Computed values

## otherwise unpassivated GaP(110) surface, reaction In(CH3)2* → InCH3* + CH3* (decomposition of an adsorbed fragment; the group's CH3 moves to a surface Ga atom that is three or more bonds from its site, and its In atom bonds to a surface Ga atom that is three or more bonds from its site) at two bonded surface atoms (Ga-CH3 and P-In(CH3)2), 1.25 nm² cell
rev-vdW-DF2//r2SCAN+rVV10 results
remark: r2SCAN+rVV10 missed its lab check on barriers
activation barrier: 0.45 eV
reverse barrier: 0.24 eV

## reaction of adsorbed WCl6 with adsorbed BH2 to form adsorbed WCl5 and BH2Cl on W(110)
r2SCAN+rVV10//rev-vdW-DF2 results
remark: the same calculation in rev-vdW-DF2 missed its lab check; only an estimate, as no saddle converged; further bonds break past the saddle
activation barrier from the separately adsorbed reactants: 0.02 eV

## 4H-SiC, defect pair of Sc on the Si site and B on the C site, 4H polytype, charge -1, spin 1/2, on the hexagonal site of C and the quasi-cubic site of Si, about Cs symmetry, nucleus: C with 4 Si at 1.87 to 1.89 Å, 2.97 Å from the atom with the most spin, mean of 2 alike
r2SCAN on HSE06 geometries results
remark: in a test radical the isotropic part was over 25% off the all-electron value
isotropic ¹³C hyperfine coupling a: 8.36 MHz
axial ¹³C hyperfine coupling b (A∥ = a + 2b): 1.91 MHz

## monoclinic ZrO2, defect pair of an O interstitial and Si on the Zr site, charge -1, spin 1/2, about C1 symmetry, nucleus: Zr with 7 O at 2.08 to 2.21 Å, 3.28 Å from the atom with the most spin
r2SCAN on HSE06 geometries results
remark: this charge is never the stable one
quadrupole coupling eQVzz/h of ⁹¹Zr: 32.3 MHz
net spin on the atom (in its Voronoi cell): 0.000 electrons

## Si-Si bond of SiF-Si at a corner of an H-terminated ten-atom silicon cluster (a (111) surface model), oxidized by the HO2⁻ anion in water, 3 further explicit waters, etchant at 1 mol/L, multistep oxidation
LC-ωPBE-D3(BJ)/SMD//B3LYP-D4 results
remark: this method missed its lab check; no saddle was found, so a constrained structure stands in for it
Gibbs energy of the first transition state relative to the separated reactants (Si-O forms, 25 °C): 42.8 kJ/mol

## surface reaction RuH(PF3)2_ads → Ru(PF3)2_ads + H_ads on RuAl(110), Al/Ru termination
r2SCAN+rVV10//rev-vdW-DF2 results
remark: the same calculation in rev-vdW-DF2 missed its lab check; the saddle has no imaginary mode on a rigid slab; the slab's lower magnetic state isn't used
activation barrier from the adsorbed reactant: 0.04 eV

## ordered In0.75Al0.25As [P-43m, #215], Mn on the Al site, an ordered alloy, in the growth that favours it most, with chemical potentials relative to the elements of -1.04 eV for Mn and -1.22 eV for Al
r2SCAN+rVV10 with HSE06 band edges results
remark: not converged with the cell's size; not checked against measurements
formation energy with Fermi level at valence band top (charge 0): 1.14 eV

## Nb [Im-3m, #229], free-standing 0.46 nm diameter [100] nanowire, 3 atoms per repeat, 300 K, current along the wire
PBEsol on rescaled r2SCAN geometries results
remark: not checked against measurements; functionals differ widely on its moments
ballistic conductance: 3.75 G₀
ballistic conductance per cross-sectional area: 1.80 ×10¹⁵ S/m²
ratio to the bulk's ballistic conductance per area: 0.910
ratio to the bulk's conductivity (at the same constant relaxation time): 0.813

## ordered Mg0.125Zn0.875Se [F-43m, #216], Br on the Se site, an ordered alloy, on the 16e site with 3 Zn + 1 Mg neighbours at a mean 2.47 Å
r2SCAN results
distance from the Br atom to its nearest neighbour, Mg (charge +1): 2.61 Å
displacement of the Br atom from the lattice site (charge +1): 0.02 Å

## beta-Ga2O3 [C2/m], N on O's site next to a vacancy of O, on the O site with 4 Ga neighbours at a mean 2.01 Å and the O site with 4 Ga neighbours at a mean 2.01 Å, net spin 1 μB at charge +2 and 0 μB at charge +1, in a metastable form at charge +2
r2SCAN + one-dimensional multiphonon theory with HSE06 coupling results
remark: the host also self-traps holes; the repulsion is overstated; such values missed their lab check badly, and real capture can be far faster
direct multiphonon capture cross-section at 300 K (hole capture at charge +1): 9.3e-23 cm²

## gaseous SeH(NHtBu), name: (tert-butylamido)hydridoselenium
CCSD(T)//ωB97X-D3(BJ) results
remark: not checked against measurements
vertical ionization energy: 8.91 eV
adiabatic electron affinity (the anion is in loosely held pieces): 0.39 eV
anion vertical detachment energy (the anion is in loosely held pieces): 2.62 eV

## thermal ALD of Mo5Si3 on its own Si-terminated (110) face with Mo(N(CH3)2)4 in the first half-cycle and SiH4 in the second, doses: 10 Pa for 2 s then 100 Pa for 10 s, with 5 s purges
a mean-field microkinetic model on r2SCAN+rVV10//rev-vdW-DF2 (worse than guessing on published processes) results
remark: this model missed its lab check; growth from the precursor alone may be false; the model has no sink for the precursor's carbon, so any that stays limits growth; saturation is unsure, as dense layers rebuild the surface; no growth of Mo5Si3, with solid SiC favoured; that may be false, as this functional puts deposition too far uphill
net Mo growth per cycle (100 °C): 0.00 atoms/nm²
net Si growth per cycle (100 °C): 0.00 atoms/nm²
net Mo growth per cycle (200 °C): 0.095 atoms/nm²
net Si growth per cycle (200 °C): 0.19 atoms/nm²

## Al3 Ta1 [I4/mmm, #139], D022 structure, in tension along [100], other stresses relaxed
RPBE results
remark: past the first instability in r2SCAN
true tensile stress (at 13.8% tensile strain): 19.2 GPa
true tensile stress (at 14.4% tensile strain): 19.0 GPa
true tensile stress (at 15% tensile strain): 18.2 GPa

## a-HfO2 functionalized with OH at 6.7 groups/nm², surface O atom (bonded to Hf, and to Hf of the adsorbate; level with the adsorbate-free surface's top heavy atom) beside the adsorbed product of the step O-Hf(C5H5)(NMe2)2* + H2O → O-Hf(C5H5)(NMe2)(OH)* + HNMe2 (earlier: HfCp(NMe2)3 binds at O-H and loses NMe2 as HNMe2), coverage 0.84 per nm²
r2SCAN ΔSCF on r2SCAN+rVV10 geometries results
remark: its lab check passed, but had no case like this; one small patch, and a learned potential made the glass; the product may have lower forms
core-level O 1s binding energy (from the vacuum level of the adsorbate-free surface, calibrated to one measured line): 534.13 eV
core-level O 1s binding-energy shift (relative to the substrate's own line): -0.22 eV
initial-state part of the O 1s shift (relative to the substrate's own line): -0.36 eV
final-state (screening) part of the O 1s shift (relative to the substrate's own line): 0.14 eV

## bixbyite In2O3 [Ia-3], N on O's site, net spin 1 μB at charge 0 and 0 μB at charge -1
DD-r2SCAN results
remark: the host also self-traps holes; such values missed their lab check
vertical emission energy if radiative (hole capture at charge -1): 1.52 eV

## NiSi [Pnma], Al-N pair (Al on Si's site and N off-centre on a vacant Ni site), MnP type structure, 96-site supercell, 1.90 Å apart, on lattice sites 2.26 Å apart, sharing 1 host neighbour, N beside 2 Si and 1 Ni
PBEsol on rescaled r2SCAN geometries results
remark: not checked against measurements; may include binding to the vacancy beside N; the interaction reaches far, so further shells and periodic images may matter
binding energy (positive if they attract): 0.375 eV

## MoCl5* → MoCl4* + Cl* on Mo-precovered, Si-terminated tetragonal MoSi2(112) (19.4 Mo/nm²), 1.24 nm² cell
r2SCAN+rVV10//rev-vdW-DF2 results
remark: this method puts whole depositions too far uphill; the surface itself rearranges; the layer rearranges into a lower form than its reference; an adsorbed state may be short-lived; it may split as it lands
reaction energy (each species adsorbed separately): -1.96 eV

## gas-phase dissociative electron attachment e⁻ + ZnCpCl → ZnCp + Cl⁻
CCSD(T)//ωB97X-D3(BJ) results
remark: not checked against measurements
thermochemical threshold energy at 0 K: 0.88 eV

## sapphire (Al2O3), defect pair of an O monovacancy and C on the Al site, net spin 0 μB at charge +3 and 1 μB at charge +2, in a metastable form at charge +3
HISS + one-dimensional multiphonon theory with HSE06 coupling results
remark: one charge is never the lowest (negative U); from an extrapolated curve; other routes probably dominate; such values missed their lab check badly, and real capture can be far faster
direct multiphonon capture cross-section at 300 K (electron capture at charge +3): 1.2e-22 cm²

## reaction Al(EtCp)I* → Al(EtCp)* + I* on Al/Co-terminated CoAl(110)
harmonic transition-state theory on rev-vdW-DF2 results
remark: this method missed its lab check on barriers; an adsorbate's ring lies on the surface, and has nearly left its metal; an earlier saddle may be higher
log10 of the forward rate constant in s⁻¹ (200 °C): 7.0
log10 of the forward rate constant in s⁻¹ (300 °C): 7.9
log10 of the forward rate constant in s⁻¹ (400 °C): 8.5

## one chlorine atom introduced into the amorphous W36Si14N50 structure, in one cell, at the highest saddle of the easiest endless path, with nearby atoms N 2.33, W 2.34, N 2.48, W 2.77, W 2.88 Å away, without zero-point energy
PBEsol on rescaled r2SCAN geometries results
remark: not checked against measurements; a cell of the glass isn't fully settled; the settled glass's own saddles weren't calculated, which makes the barrier unsure; for H in metallic glasses such barriers are mostly above the measured ones; a learned potential made the glass
activation energy of permeation (per atom, from Cl2 gas): 3.03 eV
activation energy of diffusion: 4.19 eV

## bare, unpassivated (001) surface of the C54 polymorph of TiSi2, Zr atom (in C9H17N2Zr; bonded to 2 N and 5 C, and to 2 Si and Ti of the surface) of reacted ZrCp(NMe2)3 (split into C9H17N2Zr (on Si and Ti) and C2H6N (on Ti)), coverage 0.64 per nm²
r2SCAN on r2SCAN+rVV10 geometries results
remark: the thin slab distorts; the surface is metastable, as it has a lower form; other products may be lower
Bader charge of Zr (ground state): 2.01 e
Bader charge of Zr (with the core hole, counting its charge): 1.64 e
adsorbate's gain of Bader electrons with the core hole (which overstates the charge transfer): 1.12

## gallium zinc oxide (amorphous, 2 Ga per 1 Zn), O atom (bonded to 2 Ga at 1.79 to 1.82 Å), defect-free, quenched sample 7
r2SCAN with semicore states results
remark: such values missed their lab check; a learned potential made the glass
quadrupole coupling C_Q of ¹⁷O: 4.82 MHz

## reaction Ti(N(CH3)2)4(g) + 9/4 [AlH(CH3)2]2(g) → Al3Ti(s) + 3/2 Al(CH3)3(g) + 4 CH3NCH2(g) + 2 H2(g) + 9/2 CH4(g)
RPBE//rev-vdW-DF2 results
remark: this method missed its lab check, putting depositions too far uphill
electronic reaction energy: 2.03 eV
reaction free energy with each gas at 1 bar (200 °C): -3.76 eV
reaction free energy with each gas at 1 bar (300 °C): -4.87 eV
reaction free energy with each gas at 1 bar (400 °C): -5.97 eV

## gas-phase dissociative ionization e⁻ + Co(CO)2(NO)(py) → Co(CO)(NO)(py)⁺ + CO + 2 e⁻, py: pyridine
r2SCAN-D4//ωB97X-D3(BJ) results
remark: not checked against measurements
thermochemical threshold energy at 0 K: 8.38 eV

## α-cristobalite SiO2(101) with OSiMe3 and OH coverages of 2.4 and 2.4 nm⁻², In atom (bonded to 3 Cl, and to O of the surface) of intact adsorbed InCl3, coverage 0.61 per nm²
PBEsol ΔSCF on r2SCAN+rVV10 geometries results
remark: its lab check passed, but had no case like this; one of several forms of this termination; its calibration, in a metal, may not carry over
core-level In 3d5/2 binding energy (from the vacuum level of the adsorbate-free surface, calibrated to one measured line): 450.91 eV

## wurtzite GaN [P63mc], Tc on Ga's site, charge +1, spin 1/2, about Cs symmetry, nucleus: Ga with 4 N at 1.93 to 1.98 Å, 3.15 Å from the atom with the most spin, mean of 4 alike
PBEsol on HSE06 geometries results
remark: the isotropic part lacks core polarization
isotropic ⁶⁹Ga hyperfine coupling a: 22.4 MHz
axial ⁶⁹Ga hyperfine coupling b (A∥ = a + 2b): 2.02 MHz

## β-Si3N4(0001) with NH2 and NH coverages of 6.0 and 6.0 nm⁻², band of the Si-N stretch of NH2 bonded to Si (3 modes per cell) at the reacting site before the step N-H* + RuCp2 → N-Ru(C5H5)* + CpH, 1.5 nm² cell
rev-vdW-DF2 results
remark: such values missed their lab check in r2SCAN+rVV10
harmonic wavenumber (intensity-weighted mean): 810 cm-1

## Al1 N1, defect pair of an Al monovacancy and S on the N site, in its lowest form at each charge
r2SCAN results
remark: not checked against measurements
transition level above valence band (0/-1): 1.54 eV
pressure coefficient of the transition level's height above the valence band (0/-1): 2 meV/GPa
pressure coefficient of the transition level's depth below the conduction band (0/-1): 40 meV/GPa

## cubic Sc2O3, Co in an interstitial position, in the growth that favours it most, with chemical potentials relative to the elements of 0 eV for Co
r2SCAN with HSE06 band edges results
remark: a lower state may be missing; not checked against measurements
formation energy with Fermi level at valence band top (charge -3): 20.20 eV
formation energy with Fermi level in mid gap: 2.26 eV

## a-InGaZnO (In:Ga:Zn = 1:2:1), O atom (bonded to 1 In, 1 Ga and 2 Zn; 3.38 Å from the defect) at an O vacancy holding one H (charge -1; as H on metal; the missing O was bonded to 1 In, 1 Ga and 1 Zn; nearest metals Ga at 1.6 Å, Zn at 1.7 Å, In at 2.5 Å, Zn at 3.2 Å and Ga at 3.2 Å)
HSE06 on r2SCAN geometries results
remark: such values missed their lab check; a learned potential made the glass; metals trap two of the electrons, and in HSE06 such forms are almost never as stable as charge +1
quadrupole coupling C_Q of ¹⁷O: 2.65 MHz

## oxygen vacancy with incorporated hydrogen near the interface of amorphous HfO2 on amorphous SiO2, model 2, 0.3 Å into the amorphous HfO2 from interface 1
r2SCAN results
remark: one site in one model; shallow levels aren't counted; the passivant doesn't stay bonded at the defect
stable charge with the Fermi level at the VBM of amorphous HfO2: 3 e
stable charge with the Fermi level at the CBM of amorphous HfO2: -1 e